Calculations on the neutral germanium vacancy (VGe) (6-fold site) in rhombohedral Ge3Si3N8 (space group R-3m, No. 166) (cell size N_atoms = 28) with PBE yield a largest spin moment on one atom of 0.211 μB.

With PBEsol, we obtain for a platinum-for-nickel substitution (PtNi) (next to 4 Ga and 8 Ni) in tetragonal Ni6GaSi (space group P4/mmm, No. 123) (1 in every 24 substituted) a largest spin moment on one atom of 0.138 μB.

Calculations on a titanium-for-indium substitution (TiIn) (next to 4 As) in orthorhombic In2GaPAs2 (space group Imm2, No. 44) (1 in every 10 substituted) with r2SCANh yield a largest spin moment on one atom of 0.045 μB.

Calculations on neutral interstitial hydrogen (H_{i}) in chalcopyrite CuGaS2 (cell size N_atoms = 32) with rSCAN yield a largest spin moment on one atom of 0.204 μB.